Relaxed structures from a DFT study of Ca on Ga's site next to Mn on Ga's site in GaN (P63mc)

They can include metastable forms and reference structures, such as a clean host or a free molecule. Learned potentials proposed many of the starting structures, and made any amorphous part.

A periodic cell (CaGa148MnN150, charge +1, net moment 2 μB), relaxed in DD-r2SCAN (18.4% exact exchange):
300
Lattice="15.8551 0 0 -7.9275 13.7309 0 0 0 15.4707" pbc="T T T"
Ga 3.221 1.795 0.008
Ga 6.361 1.832 0.007
Ga 9.492 1.832 0.007
Ga 12.632 1.795 0.008
Ga 4.769 4.579 0.004
Ga 7.927 4.581 0.001
Ga 11.085 4.578 0.004
Ga -3.194 7.347 0.008
Ga -0.001 7.349 0.007
Ga 3.193 7.347 0.008
Ga 6.347 7.322 0.002
Ga 9.507 7.322 0.002
Ga -4.753 10.053 0.005
Ga -1.588 10.075 0.001
Ga 1.587 10.075 0.001
Ga 4.752 10.053 0.005
Ga 7.927 10.067 0.002
Ga -6.309 12.78 0.002
Ga -0.001 12.817 -0.001
Ga 6.307 12.78 0.002
N 6.345 1.832 1.949
N 9.509 1.832 1.949
N -1.57 4.569 1.909
N 1.569 4.569 1.909
N 4.751 4.574 1.943
N 7.927 4.576 1.943
N 11.103 4.574 1.943
N -3.171 7.319 1.946
N -0.001 7.323 1.942
N 3.17 7.319 1.946
N 6.341 7.319 1.945
N 9.513 7.319 1.945
N -4.755 10.061 1.948
N -1.586 10.067 1.944
N 1.585 10.067 1.944
N 4.754 10.061 1.948
N 7.927 10.065 1.946
N -3.171 12.814 1.944
N -0.001 12.815 1.944
N 3.17 12.814 1.944
N 3.175 1.825 1.95
N 12.679 1.825 1.95
N -6.338 12.807 1.951
N 6.337 12.807 1.951
N -0.001 1.826 2.171
Ga 1.589 0.903 2.619
Ga 4.761 0.911 2.584
Ga 7.927 0.913 2.583
Ga 11.093 0.911 2.584
Ga 14.265 0.903 2.619
Ga -0.001 3.652 2.631
Ga 3.167 3.65 2.574
Ga 6.342 3.66 2.581
Ga 9.512 3.66 2.581
Ga 12.687 3.65 2.574
Ga -1.585 6.408 2.576
Ga 1.583 6.408 2.576
Ga 4.758 6.406 2.581
Ga 7.927 6.406 2.58
Ga 11.096 6.406 2.581
Ga -3.17 9.154 2.584
Ga -0.001 9.159 2.58
Ga 3.169 9.154 2.584
Ga 6.342 9.152 2.58
Ga 9.512 9.152 2.58
Ga -4.756 11.895 2.582
Ga -1.586 11.9 2.577
Ga 1.585 11.9 2.577
Ga 4.754 11.895 2.582
Ga 7.927 11.9 2.581
N 4.76 0.915 4.529
N 7.927 0.914 4.526
N 11.094 0.915 4.529
N 3.165 3.662 4.521
N 6.341 3.662 4.524
N 9.513 3.662 4.524
N 12.688 3.662 4.521
N -1.587 6.407 4.518
N 1.586 6.407 4.518
N 4.756 6.407 4.523
N 7.927 6.407 4.523
N 11.098 6.407 4.523
N -3.17 9.152 4.525
N -0.001 9.153 4.523
N 3.168 9.152 4.525
N 6.341 9.151 4.524
N 9.513 9.151 4.524
N -4.754 11.894 4.528
N -1.585 11.899 4.522
N 1.584 11.899 4.522
N 4.753 11.894 4.528
N 7.927 11.899 4.531
N 1.606 0.901 4.566
N 14.247 0.901 4.566
N -0.001 3.686 4.567
Ga -0.001 1.823 5.133
Ga 3.177 1.829 5.169
Ga 6.344 1.831 5.157
Ga 9.51 1.831 5.157
Ga 12.676 1.829 5.169
Ga -1.593 4.584 5.169
Ga 1.592 4.584 5.169
Ga 4.756 4.576 5.153
Ga 7.927 4.578 5.156
Ga 11.098 4.576 5.153
Ga -3.174 7.324 5.154
Ga -0.001 7.324 5.151
Ga 3.172 7.324 5.154
Ga 6.343 7.323 5.156
Ga 9.511 7.323 5.156
Ga -4.757 10.066 5.156
Ga -1.586 10.071 5.155
Ga 1.585 10.071 5.155
Ga 4.756 10.066 5.156
Ga 7.927 10.067 5.154
Ga -6.338 12.805 5.171
Ga -3.171 12.813 5.156
Ga -0.001 12.814 5.155
Ga 3.169 12.813 5.156
Ga 6.337 12.805 5.171
N -0.001 1.829 7.099
N 3.173 1.835 7.118
N 6.343 1.833 7.101
N 9.511 1.833 7.101
N 12.681 1.835 7.118
N -1.592 4.583 7.115
N 1.59 4.583 7.115
N 4.757 4.578 7.1
N 7.927 4.578 7.102
N 11.097 4.578 7.1
N -3.172 7.324 7.101
N -0.001 7.325 7.1
N 3.17 7.324 7.101
N 6.342 7.323 7.101
N 9.512 7.323 7.101
N -4.757 10.068 7.102
N -1.586 10.071 7.101
N 1.585 10.071 7.101
N 4.756 10.068 7.102
N 7.927 10.066 7.099
N -6.342 12.813 7.117
N -3.171 12.815 7.101
N -0.001 12.816 7.1
N 3.169 12.815 7.101
N 6.34 12.813 7.117
Ga 1.582 0.916 7.73
Ga 4.762 0.913 7.731
Ga 7.927 0.915 7.731
Ga 11.092 0.913 7.731
Ga 14.272 0.916 7.73
Ga -0.001 3.657 7.703
Ga 3.178 3.664 7.731
Ga 6.343 3.662 7.731
Ga 9.511 3.662 7.731
Ga 12.676 3.664 7.731
Ga -1.588 6.418 7.728
Ga 1.586 6.418 7.728
Ga 4.758 6.41 7.73
Ga 7.927 6.409 7.732
Ga 11.095 6.41 7.73
Ga -3.172 9.157 7.731
Ga -0.001 9.161 7.729
Ga 3.171 9.157 7.731
Ga 6.342 9.154 7.732
Ga 9.512 9.154 7.732
Ga -4.753 11.898 7.734
Ga -1.585 11.902 7.733
Ga 1.584 11.902 7.733
Ga 4.752 11.898 7.734
Ga 7.927 11.893 7.733
N 1.577 0.925 9.698
N 4.76 0.915 9.675
N 7.927 0.917 9.676
N 11.094 0.915 9.675
N 14.277 0.925 9.698
N -0.001 3.663 9.666
N 3.168 3.67 9.686
N 6.339 3.665 9.679
N 9.514 3.665 9.679
N 12.686 3.67 9.686
N -1.584 6.414 9.684
N 1.583 6.414 9.684
N 4.756 6.41 9.677
N 7.927 6.409 9.678
N 11.098 6.41 9.677
N -3.171 9.156 9.678
N -0.001 9.159 9.676
N 3.169 9.156 9.678
N 6.342 9.154 9.678
N 9.512 9.154 9.678
N -4.754 11.901 9.678
N -1.586 11.903 9.678
N 1.585 11.903 9.678
N 4.753 11.901 9.678
N 7.927 11.895 9.674
Ga -0.001 1.844 10.297
Ga 3.183 1.831 10.296
Ga 6.344 1.832 10.308
Ga 9.509 1.832 10.308
Ga 12.671 1.831 10.296
Ga -1.583 4.583 10.251
Ga 1.581 4.583 10.251
Ga 4.761 4.584 10.308
Ga 7.927 4.58 10.308
Ga 11.093 4.584 10.308
Ga -3.179 7.33 10.305
Ga -0.001 7.339 10.306
Ga 3.178 7.33 10.305
Ga 6.343 7.326 10.31
Ga 9.51 7.326 10.31
Ga -4.759 10.07 10.308
Ga -1.588 10.076 10.309
Ga 1.586 10.076 10.309
Ga 4.758 10.07 10.308
Ga 7.927 10.067 10.313
Ga -6.345 12.806 10.299
Ga -3.171 12.816 10.312
Ga -0.001 12.818 10.311
Ga 3.17 12.816 10.312
Ga 6.343 12.806 10.299
N 3.191 1.842 12.231
N 12.662 1.842 12.231
N -6.351 12.814 12.234
N 6.35 12.814 12.234
N 6.345 1.837 12.251
N 9.508 1.837 12.251
N -1.509 4.559 12.255
N 1.508 4.559 12.255
N 4.737 4.582 12.257
N 7.927 4.58 12.255
N 11.117 4.582 12.257
N -3.168 7.315 12.252
N -0.001 7.337 12.254
N 3.166 7.315 12.252
N 6.339 7.322 12.256
N 9.514 7.322 12.256
N -4.759 10.066 12.252
N -1.589 10.072 12.254
N 1.588 10.072 12.254
N 4.758 10.066 12.252
N 7.927 10.07 12.258
N -3.175 12.818 12.257
N -0.001 12.819 12.256
N 3.174 12.818 12.257
N -0.001 1.961 12.354
Mn -0.001 3.724 12.836
Ga 1.672 0.88 12.905
Ga 4.776 0.912 12.896
Ga 7.927 0.918 12.891
Ga 11.078 0.912 12.896
Ga 14.182 0.88 12.905
Ga 3.191 3.634 12.9
Ga 12.663 3.634 12.9
Ga 6.343 3.661 12.891
Ga 9.51 3.661 12.891
Ga 4.759 6.413 12.896
Ga 7.927 6.411 12.891
Ga 11.095 6.413 12.896
Ga -1.578 6.459 12.902
Ga 1.577 6.459 12.902
Ga -3.174 9.161 12.89
Ga -0.001 9.179 12.893
Ga 3.172 9.161 12.89
Ga 6.343 9.154 12.894
Ga 9.511 9.154 12.894
Ga -4.756 11.895 12.896
Ga -1.586 11.905 12.892
Ga 1.585 11.905 12.892
Ga 4.754 11.895 12.896
Ga 7.927 11.9 12.898
N -0.001 3.989 14.535
N 1.796 0.792 14.768
N 14.058 0.792 14.768
N 4.809 0.913 14.834
N 7.927 0.915 14.833
N 11.045 0.913 14.834
N 3.168 3.655 14.83
N 6.343 3.664 14.833
N 9.511 3.664 14.833
N 12.686 3.655 14.83
N 4.757 6.406 14.837
N 7.927 6.406 14.834
N 11.097 6.406 14.837
N -1.603 6.458 14.829
N 1.602 6.458 14.829
N 6.342 9.147 14.837
N 9.512 9.147 14.837
N -3.168 9.154 14.831
N -0.001 9.163 14.833
N 3.167 9.154 14.831
N -4.73 11.857 14.834
N -1.581 11.898 14.834
N 1.579 11.898 14.834
N 4.729 11.857 14.834
N 7.927 11.897 14.839
Ca -0.001 1.883 15.421
Ga -1.654 4.656 15.451
Ga 1.652 4.656 15.451
Ga -3.167 12.81 15.468
Ga 3.166 12.81 15.468

A periodic cell (CaGa148MnN150, net moment 3 μB), relaxed in DD-r2SCAN (18.4% exact exchange):
300
Lattice="15.8551 0 0 -7.9275 13.7309 0 0 0 15.4707" pbc="T T T"
Ga 6.373 1.839 0.006
Ga 9.5 1.834 0.004
Ga 1.585 4.637 0
Ga 4.763 4.587 0.003
Ga 7.931 4.581 0.001
Ga 11.102 4.575 0
Ga -3.181 7.332 0.004
Ga 3.181 7.341 0.006
Ga 6.346 7.321 0.002
Ga 9.511 7.317 0.001
Ga -4.748 10.038 0.006
Ga -1.585 10.068 -0.001
Ga 1.584 10.07 -0.001
Ga 4.746 10.051 0.006
Ga 7.922 10.058 0.003
Ga 0.001 12.816 -0.001
Ga 6.29 12.785 0
N 3.16 1.824 1.907
N 6.342 1.834 1.948
N 9.506 1.833 1.949
N 12.677 1.83 1.949
N -1.588 4.584 1.949
N 1.584 4.585 1.949
N 4.755 4.576 1.946
N 7.927 4.578 1.945
N 11.098 4.577 1.946
N -3.176 7.328 1.949
N -0.002 7.325 1.944
N 6.343 7.323 1.946
N 9.511 7.323 1.945
N -4.759 10.068 1.948
N -1.589 10.071 1.944
N 1.584 10.07 1.945
N 7.927 10.071 1.946
N -6.342 12.828 1.907
N -3.173 12.816 1.94
N -0.003 12.817 1.944
N 3.168 12.816 1.944
N 6.334 12.812 1.949
N 3.174 7.327 1.95
N 4.755 10.065 1.95
N -0.001 1.831 2.161
Ga 1.582 0.917 2.62
Ga 4.753 0.917 2.57
Ga 7.926 0.915 2.583
Ga 11.096 0.916 2.58
Ga 14.263 0.916 2.612
Ga -0.004 3.667 2.612
Ga 3.161 3.661 2.568
Ga 6.342 3.664 2.58
Ga 9.513 3.663 2.579
Ga 12.687 3.659 2.578
Ga -1.588 6.409 2.58
Ga 1.585 6.412 2.581
Ga 4.755 6.409 2.58
Ga 7.927 6.408 2.58
Ga 11.098 6.407 2.579
Ga -3.172 9.155 2.583
Ga -0.002 9.154 2.576
Ga 3.168 9.155 2.583
Ga 6.34 9.154 2.58
Ga 9.511 9.152 2.58
Ga -4.76 11.902 2.57
Ga -1.586 11.9 2.577
Ga 1.584 11.901 2.576
Ga 4.752 11.898 2.581
Ga 7.923 11.909 2.568
N 4.756 0.918 4.516
N 7.925 0.915 4.526
N 11.093 0.915 4.527
N 3.169 3.657 4.519
N 6.342 3.662 4.523
N 9.511 3.662 4.524
N 12.684 3.661 4.529
N -1.588 6.412 4.527
N 1.587 6.412 4.527
N 4.756 6.408 4.524
N 7.927 6.408 4.524
N 11.097 6.408 4.524
N -3.172 9.156 4.526
N -0.002 9.156 4.522
N 3.168 9.155 4.526
N 6.341 9.153 4.524
N 9.512 9.153 4.523
N -4.759 11.899 4.516
N -1.588 11.901 4.522
N 1.582 11.9 4.522
N 4.753 11.896 4.527
N 7.93 11.903 4.519
N 1.607 0.902 4.561
N 14.25 0.904 4.563
N 0 3.684 4.563
Ga -0.002 1.832 5.136
Ga 3.178 1.832 5.17
Ga 6.342 1.831 5.154
Ga 9.511 1.832 5.156
Ga 12.677 1.831 5.169
Ga -1.589 4.583 5.169
Ga 1.588 4.583 5.166
Ga 4.755 4.577 5.151
Ga 7.928 4.577 5.156
Ga 11.099 4.577 5.154
Ga -3.173 7.324 5.156
Ga -0.002 7.325 5.155
Ga 3.171 7.325 5.156
Ga 6.342 7.323 5.156
Ga 9.513 7.322 5.156
Ga -4.757 10.069 5.154
Ga -1.586 10.07 5.156
Ga 1.583 10.07 5.156
Ga 4.754 10.068 5.156
Ga 7.927 10.07 5.151
Ga -6.34 12.809 5.17
Ga -3.174 12.817 5.151
Ga -0.001 12.815 5.156
Ga 3.168 12.815 5.155
Ga 6.338 12.81 5.166
N 0.004 1.828 7.103
N 3.176 1.833 7.116
N 6.342 1.831 7.1
N 9.512 1.831 7.101
N 12.682 1.83 7.115
N -1.586 4.578 7.115
N 1.59 4.579 7.113
N 4.759 4.578 7.097
N 7.928 4.577 7.101
N 11.097 4.578 7.099
N -3.172 7.323 7.101
N -0.001 7.326 7.1
N 3.172 7.325 7.1
N 6.343 7.322 7.1
N 9.513 7.322 7.101
N -4.757 10.069 7.1
N -1.587 10.07 7.101
N 1.584 10.07 7.101
N 4.756 10.067 7.1
N 7.927 10.066 7.097
N -6.341 12.81 7.116
N -3.173 12.816 7.1
N -0.002 12.815 7.101
N 3.168 12.814 7.1
N 6.342 12.81 7.113
Ga 1.586 0.915 7.732
Ga 4.761 0.914 7.736
Ga 7.928 0.915 7.732
Ga 11.096 0.913 7.734
Ga 14.274 0.916 7.734
Ga 0.002 3.657 7.734
Ga 3.177 3.667 7.733
Ga 6.343 3.663 7.732
Ga 9.514 3.662 7.734
Ga 12.68 3.663 7.734
Ga -1.585 6.411 7.734
Ga 1.585 6.414 7.732
Ga 4.757 6.409 7.731
Ga 7.928 6.407 7.734
Ga 11.098 6.407 7.734
Ga -3.171 9.153 7.732
Ga -0.001 9.155 7.734
Ga 3.169 9.155 7.732
Ga 6.341 9.152 7.731
Ga 9.512 9.152 7.732
Ga -4.754 11.896 7.736
Ga -1.586 11.9 7.733
Ga 1.584 11.9 7.734
Ga 4.751 11.897 7.732
Ga 7.925 11.892 7.733
N 1.594 0.91 9.696
N 4.761 0.915 9.684
N 7.929 0.915 9.677
N 11.098 0.912 9.676
N 14.281 0.915 9.693
N 0.006 3.652 9.693
N 3.18 3.668 9.676
N 6.345 3.663 9.677
N 9.515 3.661 9.678
N 12.682 3.662 9.673
N -1.583 6.41 9.676
N 1.585 6.416 9.674
N 4.757 6.41 9.675
N 7.928 6.407 9.678
N 11.1 6.406 9.678
N -3.17 9.152 9.677
N -0.002 9.156 9.679
N 3.168 9.155 9.676
N 6.34 9.152 9.675
N 9.513 9.15 9.677
N -4.754 11.896 9.684
N -1.588 11.901 9.679
N 1.583 11.9 9.679
N 4.749 11.896 9.674
N 7.926 11.889 9.676
Ga 0.01 1.825 10.317
Ga 3.186 1.845 10.295
Ga 6.35 1.835 10.31
Ga 9.515 1.831 10.311
Ga 12.68 1.833 10.301
Ga -1.59 4.578 10.301
Ga 1.595 4.588 10.3
Ga 4.765 4.584 10.313
Ga 7.932 4.577 10.312
Ga 11.1 4.576 10.315
Ga -3.17 7.32 10.311
Ga 0 7.325 10.314
Ga 3.172 7.327 10.31
Ga 6.343 7.322 10.311
Ga 9.515 7.319 10.312
Ga -4.756 10.06 10.31
Ga -1.587 10.069 10.312
Ga 1.584 10.07 10.313
Ga 4.754 10.066 10.31
Ga 7.925 10.058 10.313
Ga -6.347 12.795 10.295
Ga -3.17 12.814 10.314
Ga 0 12.816 10.312
Ga 3.169 12.814 10.314
Ga 6.336 12.801 10.3
N 12.684 1.835 12.234
N -1.589 4.574 12.234
N 1.61 4.602 12.232
N 6.332 12.781 12.232
N 0.064 1.793 12.333
N 6.349 1.836 12.253
N 9.515 1.833 12.253
N 3.191 1.879 12.257
N 4.772 4.592 12.256
N 7.933 4.577 12.256
N 11.103 4.574 12.259
N -3.172 7.32 12.253
N -0.002 7.325 12.258
N 3.177 7.33 12.252
N 6.346 7.321 12.255
N 9.516 7.318 12.256
N 7.922 10.048 12.256
N -4.758 10.06 12.253
N -1.59 10.071 12.256
N 1.583 10.071 12.257
N 4.754 10.061 12.252
N -6.374 12.773 12.257
N -3.179 12.82 12.259
N -0.004 12.818 12.256
N 3.168 12.816 12.258
Mn 1.65 0.878 12.818
Ga 4.778 0.917 12.895
Ga 7.934 0.917 12.891
Ga 11.098 0.916 12.896
Ga 14.219 0.862 12.891
Ga 0.021 3.732 12.891
Ga 3.181 3.704 12.892
Ga 6.349 3.667 12.893
Ga 9.518 3.661 12.893
Ga 12.691 3.657 12.894
Ga -1.586 6.407 12.896
Ga 1.591 6.426 12.895
Ga 4.76 6.418 12.892
Ga 7.93 6.406 12.89
Ga 11.101 6.403 12.893
Ga -3.169 9.147 12.891
Ga 6.334 9.145 12.892
Ga 9.511 9.145 12.893
Ga -0.002 9.156 12.893
Ga 3.168 9.155 12.892
Ga -4.747 11.88 12.895
Ga -1.585 11.899 12.892
Ga 1.582 11.901 12.893
Ga 4.743 11.886 12.895
Ga 7.896 11.87 12.892
N 1.893 0.737 14.57
N 14.059 0.79 14.762
N 4.82 0.91 14.831
N 7.93 0.914 14.833
N 11.05 0.913 14.835
N 3.171 3.675 14.834
N 6.345 3.666 14.837
N 9.511 3.665 14.838
N 12.685 3.661 14.838
N 0.004 3.906 14.762
N 4.76 6.413 14.837
N 7.927 6.408 14.835
N 11.095 6.408 14.838
N -1.608 6.451 14.835
N 1.609 6.46 14.835
N 6.339 9.148 14.837
N 9.51 9.148 14.837
N -3.168 9.152 14.833
N -0.002 9.161 14.835
N 3.167 9.156 14.834
N -4.72 11.848 14.831
N -1.58 11.897 14.834
N 1.578 11.897 14.835
N 4.723 11.853 14.835
N 7.916 11.893 14.834
Ca 0.058 1.797 15.401
Ga 3.259 1.843 15.432
Ga -6.309 12.732 15.432
Ga 12.646 1.814 15.467
Ga -1.59 4.618 15.467
Ga -0.003 7.33 15.466
Ga -3.158 12.808 15.467
Ga 3.164 12.814 15.466

A periodic cell (CaGa148MnN150, charge -1, net moment 4 μB), relaxed in DD-r2SCAN (18.4% exact exchange):
300
Lattice="15.8551 0 0 -7.9275 13.7309 0 0 0 15.4707" pbc="T T T"
Ga 6.379 1.836 0.007
Ga 9.504 1.834 0.004
Ga 4.76 4.58 0.001
Ga 7.931 4.581 0
Ga -3.179 7.329 0.004
Ga 3.183 7.337 0.004
Ga 6.346 7.321 0.002
Ga 9.511 7.318 0
Ga -4.743 10.035 0.007
Ga 4.75 10.052 0.004
Ga 7.927 10.065 0.001
N 3.177 1.826 1.933
N 12.68 1.828 1.943
N -1.585 4.581 1.943
N 1.588 4.583 1.944
N 4.76 4.577 1.947
N 7.929 4.578 1.946
N 11.099 4.576 1.944
N 0.001 7.324 1.942
N 3.176 7.326 1.95
N 6.345 7.321 1.948
N 9.513 7.321 1.946
N -1.585 10.068 1.946
N 1.587 10.069 1.945
N 4.757 10.063 1.95
N 7.929 10.066 1.947
N -6.335 12.812 1.933
N -3.168 12.814 1.944
N 0.001 12.816 1.946
N 3.171 12.814 1.942
N 6.338 12.81 1.944
N 6.35 1.833 1.953
N 9.511 1.832 1.95
N -3.174 7.324 1.95
N -4.755 10.061 1.953
N 0.007 1.827 2.15
Ga 1.592 0.912 2.611
Ga 4.76 0.915 2.576
Ga 7.931 0.914 2.583
Ga 11.101 0.916 2.575
Ga 14.271 0.915 2.602
Ga 0.001 3.66 2.602
Ga 3.166 3.658 2.569
Ga 6.344 3.663 2.58
Ga 9.516 3.662 2.578
Ga 12.691 3.657 2.57
Ga -1.585 6.405 2.575
Ga 1.587 6.407 2.576
Ga 4.757 6.407 2.579
Ga 7.929 6.407 2.58
Ga 11.099 6.405 2.578
Ga -3.168 9.151 2.583
Ga 0.001 9.152 2.575
Ga 3.171 9.154 2.581
Ga 6.343 9.153 2.579
Ga 9.513 9.151 2.58
Ga -4.754 11.897 2.576
Ga -1.584 11.899 2.577
Ga 1.587 11.9 2.575
Ga 4.757 11.899 2.576
Ga 7.928 11.906 2.569
N 4.761 0.915 4.524
N 7.927 0.914 4.527
N 11.094 0.914 4.523
N 3.171 3.659 4.522
N 6.344 3.662 4.525
N 9.512 3.662 4.523
N 12.684 3.661 4.522
N -1.587 6.412 4.523
N 1.588 6.412 4.523
N 4.758 6.408 4.524
N 7.928 6.407 4.525
N 11.097 6.408 4.523
N -3.17 9.154 4.527
N 0 9.155 4.522
N 3.17 9.154 4.525
N 6.342 9.152 4.524
N 9.513 9.152 4.525
N -4.754 11.896 4.524
N -1.585 11.9 4.523
N 1.584 11.899 4.522
N 4.754 11.895 4.523
N 7.93 11.901 4.522
N 1.609 0.902 4.558
N 14.251 0.904 4.556
N 0.001 3.683 4.556
Ga 0.001 1.83 5.133
Ga 3.177 1.83 5.17
Ga 6.343 1.831 5.157
Ga 9.513 1.831 5.155
Ga 12.679 1.83 5.162
Ga -1.588 4.581 5.162
Ga 1.589 4.582 5.162
Ga 4.755 4.576 5.153
Ga 7.928 4.577 5.158
Ga 11.1 4.576 5.152
Ga -3.172 7.323 5.155
Ga 0 7.324 5.153
Ga 3.172 7.324 5.155
Ga 6.342 7.323 5.157
Ga 9.513 7.322 5.158
Ga -4.756 10.068 5.157
Ga -1.585 10.07 5.157
Ga 1.584 10.07 5.156
Ga 4.756 10.068 5.155
Ga 7.928 10.071 5.153
Ga -6.339 12.81 5.17
Ga -3.171 12.816 5.156
Ga 0 12.814 5.157
Ga 3.17 12.815 5.153
Ga 6.339 12.81 5.162
N 0.002 1.829 7.096
N 3.173 1.832 7.114
N 6.341 1.831 7.102
N 9.51 1.832 7.099
N 12.678 1.832 7.105
N -1.59 4.581 7.105
N 1.59 4.582 7.105
N 4.759 4.579 7.097
N 7.927 4.578 7.102
N 11.094 4.579 7.096
N -3.174 7.325 7.099
N -0.001 7.327 7.097
N 3.172 7.325 7.099
N 6.342 7.323 7.101
N 9.512 7.323 7.102
N -4.758 10.069 7.102
N -1.586 10.071 7.101
N 1.584 10.07 7.1
N 4.755 10.067 7.099
N 7.927 10.066 7.097
N -6.342 12.812 7.114
N -3.172 12.816 7.102
N -0.002 12.815 7.101
N 3.167 12.814 7.097
N 6.34 12.809 7.105
Ga 1.581 0.918 7.745
Ga 4.757 0.915 7.74
Ga 7.926 0.916 7.734
Ga 11.095 0.914 7.732
Ga 14.271 0.916 7.727
Ga 0 3.66 7.727
Ga 3.174 3.665 7.734
Ga 6.341 3.663 7.735
Ga 9.513 3.662 7.734
Ga 12.68 3.664 7.73
Ga -1.586 6.412 7.732
Ga 1.585 6.412 7.732
Ga 4.756 6.408 7.733
Ga 7.927 6.408 7.736
Ga 11.098 6.408 7.734
Ga -3.172 9.154 7.734
Ga -0.001 9.155 7.735
Ga 3.17 9.154 7.734
Ga 6.341 9.154 7.733
Ga 9.511 9.154 7.735
Ga -4.756 11.899 7.74
Ga -1.588 11.901 7.737
Ga 1.584 11.9 7.735
Ga 4.752 11.898 7.732
Ga 7.925 11.895 7.734
N 1.582 0.917 9.701
N 4.758 0.916 9.682
N 7.926 0.915 9.676
N 11.089 0.912 9.671
N 14.263 0.913 9.671
N -0.001 3.668 9.671
N 3.177 3.67 9.671
N 6.342 3.664 9.679
N 9.511 3.662 9.677
N 12.677 3.666 9.667
N -1.587 6.417 9.671
N 1.584 6.418 9.672
N 4.756 6.411 9.676
N 7.927 6.408 9.679
N 11.097 6.409 9.677
N -3.172 9.155 9.676
N -0.002 9.157 9.679
N 3.168 9.155 9.676
N 6.339 9.152 9.676
N 9.511 9.153 9.679
N -4.756 11.898 9.682
N -1.589 11.902 9.681
N 1.581 11.9 9.679
N 4.747 11.896 9.672
N 7.922 11.89 9.671
Ga -0.018 1.841 10.33
Ga 3.178 1.846 10.317
Ga 6.344 1.833 10.316
Ga 9.511 1.831 10.312
Ga 12.674 1.834 10.298
Ga -1.593 4.583 10.298
Ga 1.589 4.584 10.299
Ga 4.758 4.582 10.318
Ga 7.927 4.577 10.315
Ga 11.097 4.577 10.314
Ga -3.172 7.324 10.312
Ga -0.002 7.325 10.314
Ga 3.17 7.326 10.312
Ga 6.341 7.324 10.314
Ga 9.513 7.323 10.315
Ga -4.758 10.067 10.316
Ga -1.588 10.07 10.314
Ga 1.584 10.07 10.313
Ga 4.754 10.069 10.312
Ga 7.924 10.066 10.318
Ga -6.351 12.801 10.317
Ga -3.175 12.818 10.321
Ga -0.003 12.817 10.314
Ga 3.168 12.816 10.314
Ga 6.337 12.808 10.299
N 12.65 1.841 12.226
N -1.612 4.601 12.226
N 1.604 4.599 12.229
N 6.332 12.788 12.229
N 6.36 1.836 12.255
N 9.508 1.833 12.252
N -0.046 1.857 12.264
N 3.24 1.893 12.252
N 4.772 4.597 12.259
N 7.93 4.579 12.258
N 11.093 4.58 12.257
N -3.176 7.325 12.252
N -0.002 7.327 12.257
N 3.175 7.33 12.254
N 6.344 7.322 12.256
N 9.512 7.32 12.258
N 7.917 10.046 12.259
N -4.752 10.051 12.255
N -1.587 10.071 12.258
N 1.583 10.07 12.257
N 4.752 10.063 12.254
N -6.361 12.724 12.252
N -3.176 12.818 12.263
N -0.002 12.816 12.258
N 3.166 12.815 12.257
Mn 1.65 0.878 12.837
Ga 4.774 0.924 12.9
Ga 7.933 0.917 12.893
Ga 11.092 0.918 12.894
Ga 14.223 0.895 12.862
Ga -0.006 3.712 12.862
Ga 3.177 3.69 12.894
Ga 6.344 3.664 12.892
Ga 9.514 3.661 12.892
Ga 12.686 3.66 12.884
Ga -1.591 6.412 12.894
Ga 1.587 6.415 12.893
Ga 4.759 6.417 12.894
Ga 7.928 6.407 12.891
Ga 11.099 6.407 12.892
Ga -3.17 9.148 12.893
Ga 6.335 9.147 12.894
Ga -0.001 9.155 12.893
Ga 3.169 9.155 12.892
Ga 9.512 9.15 12.892
Ga -4.756 11.881 12.9
Ga -1.588 11.901 12.894
Ga 1.583 11.9 12.893
Ga 4.751 11.895 12.893
Ga 7.906 11.88 12.894
N 1.909 0.728 14.675
N 14.051 0.786 14.743
N 0.003 3.915 14.743
N 4.842 0.907 14.838
N 7.939 0.912 14.836
N 11.049 0.912 14.835
N 3.176 3.665 14.842
N 6.349 3.666 14.839
N 9.511 3.665 14.838
N 12.684 3.661 14.832
N 4.763 6.411 14.84
N 7.928 6.407 14.836
N 11.095 6.408 14.838
N -1.608 6.453 14.835
N 1.612 6.457 14.834
N -3.162 9.146 14.836
N 6.342 9.147 14.84
N 9.513 9.145 14.839
N 0.002 9.159 14.836
N 3.17 9.155 14.835
N -4.706 11.83 14.838
N -1.573 11.893 14.837
N 1.582 11.895 14.836
N 4.727 11.852 14.834
N 7.927 11.893 14.842
Ca 0.057 1.798 15.375
Ga 3.258 1.813 15.449
Ga -6.284 12.749 15.449
Ga 12.651 1.811 15.456
Ga -1.585 4.616 15.456
Ga 1.587 4.625 15.458
Ga 11.104 4.574 15.467
Ga 0.001 7.325 15.462
Ga -1.583 10.066 15.469
Ga 1.587 10.068 15.468
Ga -3.158 12.808 15.464
Ga 0.004 12.815 15.469
Ga 3.169 12.814 15.462
Ga 6.301 12.789 15.458
